First-principles data

- SbTe2Se3 (space group Pm): GGA-PBEsol (remark: doubtful: the cell and its end members may not have kept one structure) ΔH_mix relative to SbTe5 (P2/m) and SbSe5 (P2/m) -32.05 meV/atom